First-principles data

Calculations on Ga3AsSb2 [P3m1] (at 8 GPa) with HISS+SOC yield a mean atomic volume of 23.8 Å3/atom.